Computed values

Ca2Pb4Te2Se3S (space group Pmmm) / LAK / strong-absorption edge at α = 10 × 10⁴ cm⁻¹: 2.086 eV / reflectance at 589 nm: 39.16 % / refractive index at a wavelength of 589 nm: 4.282 / imaginary part of the refractive index at 589 nm: 0.502 / refractive index at a wavelength of 193 nm: 0.867 / imaginary part of the refractive index at 193 nm: 1.899
Pt3Cu2 (space group #83) / r2SCAN / DOS within ~0.2 eV of EF: 0.934 states/eV per atom
Zr3CrO (space group Cmcm) / r2SCAN / incompressibility: 155 GPa
Mo3VS6Se2 (space group #6), neutral selenium on the sulfur site (site 2 of 6), 24-atom supercell / GFN1-xTB (tight binding) (remark: doubtful: it relaxed to a cell whose proportions differ from the given one's by over 8%) / DOS within ~0.4 eV of EF: 0.532 states/eV per atom